Simulation summary

crystal & space group & case & method & remark & result \\
\hline
a-SiO2 slab carrying 1.4 free OH per nm² of surface & - & etch step (*O)3SiF + HF(g) + HF(g) → (*O)2SiF2 + *OH + HF(g) (HF breaking the Si-O back bond, with a second HF as the proton's relay), at the Si that starts bonded to F at 1.58, O at 1.62, O at 1.64 and O at 1.66 Å, whose 1.66 Å bond breaks, 1.45 nm² cell & HSE06-D3(BJ)//r2SCAN+rVV10 & one patch of a glass that a learned potential made; one site of one small amorphous model; the surface is metastable, as it has a lower form & lowest unoccupied energy level of the slab relative to vacuum after the reaction step and removal of any gaseous product -2.11 eV \\
H⁺ dissociation from aqueous [MoO2(C4H4O6)(OH)(H2O)]⁻ to form [MoO2(C4H3O6)(OH)(H2O)]²⁻ & - & ligand, in any protonation state: L-tartrate & ωB97M-V/SMD//B3LYP-D4 with 12 explicit outer waters plus a DLPNO-CCSD(T) correction found without them & the same calculation in ωB97M-V/SMD missed its lab check; the method's mean absolute error on like measurements is 1.9 log units & acid dissociation constant (pKa) at 25 °C 1.2 \\
pristine Si(100) in the p(2×2) buckled-dimer reconstruction after an uptake of 5.1 HF nm⁻² & - & recoil ejection of SiF2 from the surface, kick along the outward normal to the group SiF2 as a whole, which has 2 Si-Si bonds to the surface and whose Si lies 1.37 Å below the highest atom, 1.18 nm² cell at 0 K & r2SCAN+rVV10 on r2SCAN geometries & the same calculation in r2SCAN missed its lab check on differences between elements' cohesive energies & ΔE for removal of neutral SiF2 to infinity (all atoms frozen) 3.83 eV \\
TiN(001)/a-HfO2/TiN(001) stack with 5.2 extra O atoms per nm² & - & O atom (bonded to 1 Ti at 1.80 Å and 2 Hf at 2.08 to 2.21 Å; bonded to the added Ti; 3.9 Å into the amorphous HfO2 from the electrode's outer plane) at Ti on Hf's site (2.6 Å into the amorphous HfO2 from the electrode's outer plane) in a stack & DFT (r2SCAN) & one small model of the interface; the stack has a lower, rebuilt form & topological (Bader) charge of O in the ground state -1.18 e; electron gain on the core-hole atom in bands within about 1 eV of the Fermi level 0.00 \\
Cl solute at the Σ9(114)[1-10] STGB in fcc Rh & - & one solute atom per 1.23 nm² & DFT (PBEsol) & only its sign in r2SCAN was checked against measurements; the fracture surfaces are metastable & change in Griffith work of interfacial separation per solute atom (Rice-Wang, negative if embrittling), solute at the energetically preferred site on either fracture surface -4.41 eV \\
a free-standing (111) film of 5 cation layers cut from non-polar orthorhombic (Pbcn) HfO2 & - & indexed on a 4.9 × 5.7 × 5.2 Å cell, with 2 × (O replaced by NH) on each face per 48 Å² cell & r2SCAN+rVV10 & not checked against measurements; it may have no barrier to the lower form; sensitive to the arrangement of H; only metastable & average bond length of NH2 bonded to 2 cations on the surface with the lower vacuum level 2.30 Å; average Bader charge of NH2 bonded to 2 cations on the surface with the lower vacuum level -0.64 e; ⟨M–O⟩ bond length of 2-coordinated O at the lower-vacuum-level termination 2.00 Å; average Bader charge of O bonded to 2 cations at the surface with the lower vacuum level -1.28 e; ⟨M–O⟩ bond length of 3-coordinated O at the lower-vacuum-level termination 2.12 Å; average Bader charge of O bonded to 3 cations at the surface with the lower vacuum level -1.32 e \\
amorphous InGaZnO4 of low density (5.24 g/cm³) & - & Zn atom (bonded to 3 O; 2.89 Å from the defect) at interstitial H (charge +1; as a hydroxyl; nearest metals Zn at 2.6 Å, In at 2.6 Å, In at 2.7 Å, Zn at 2.9 Å and Zn at 3.1 Å) & DFT (r2SCAN) & such values missed their lab check; a learned potential made the glass & C_Q(⁶⁷Zn) 50.4 MHz; ηQ 0.34 \\
the reaction CH3C(C)C(CH3)CHO* + O* → CH3C(C)C(CH3)CO* + OH* on Ru(10-15) & - & - & rev-vdW-DF2 & - & d(C–H) at the transition state for the bond being cleaved 1.36 Å; H-O bond length in the transition state (forming bond) 1.25 Å; rigid-slab imaginary frequency at the first-order saddle point, given as a positive number 1383 cm^-1; Bader charge on the adsorbate in the transition state (net) -1.70 e; zero-point energy correction to the forward activation energy -0.11 eV \\
monoclinic (P21/c) ZrO2 with Dy on 12.5% of the cation sites and compensating vacancies on 3.12% of the O sites & - & stress-free, one quasi-random Zr28Dy4O62 cell & DFT-LDA & not checked against measurements & mean high-frequency relative permittivity 5.12 \\
gaseous AlCl2(NC4H8) & - & name: dichloro(pyrrolidino)aluminium & binary-encounter-Bethe (BEB) theory on Hartree-Fock orbitals with an ωB97M-V threshold & not checked against measurements & 70 eV total electron ionisation (EI) cross-section 20.2 Å²; 100 eV total electron ionisation (EI) cross-section 19.6 Å²; 200 eV total electron ionisation (EI) cross-section 15.4 Å²; 500 eV total electron ionisation (EI) cross-section 8.94 Å²; 1000 eV total electron ionisation (EI) cross-section 5.40 Å² \\
silicon carbide & No. 186 & Pb substituting for Si at the (0001) stacking fault, (4,1) in Zhdanov notation,, 4H polytype, Zhdanov numbers counted towards the Si face, charge 0 & r2SCAN (VASP) & not checked against measurements & ΔE_seg = E(site nearest fault plane) − E(bulk hexagonal site) 0.054 eV; ΔE_seg = E(lowest-energy site near fault) − E(bulk hexagonal site) 0.001 eV \\
Cu(111) (clean surface) & - & CF3C2H4SH adsorbed, 0.88 nm² cell, gas at 10 Pa & transition-state theory on optB88-vdW//r2SCAN+rVV10 & not checked against measurements & log₁₀ of the equilibrium fractional surface coverage of the undissociated molecule at 250 °C, reactions excluded -6.1 \\
gaseous SiCl2Br2 & - & name: dibromodichlorosilane & PBE0-D3(BJ)//ωB97X-D3(BJ) & - & first vertical ionization energy 10.61 eV; adiabatic ionization potential 10.29 eV \\
pair of neutral Li and Lu atoms in vacuum & - & lowest electronic state found, relative to the separate atoms & scalar-relativistic ωB97M-V & not checked against measurements & energy relative to the separated atoms at R = 0.9 Å 49.88 eV; energy relative to the separated atoms at R = 1 Å 32.80 eV; energy relative to the separated atoms at R = 1.1 Å 21.73 eV; energy relative to the separated atoms at R = 1.2 Å 14.56 eV; energy relative to the separated atoms at R = 1.3 Å 9.921 eV; energy relative to the separated atoms at R = 1.4 Å 6.900 eV \\
surface reaction CFO_ads → CO_ads + F_ads on single-crystal W(110) & - & - & rev-vdW-DF2 & this method missed its lab check & barrier height from the adsorbed reactant to the transition state 0.28 eV \\
gas-phase ion-pair formation e⁻ + Ir(thd) → Ir⁻ + thd⁺ (rearranged) + e⁻ & - & thd: 2,2,6,6-tetramethyl-3,5-heptanedionato & r2SCAN-D4//ωB97X-D3(BJ) & not checked against measurements & reaction threshold energy from thermochemistry at 0 K 8.01 eV \\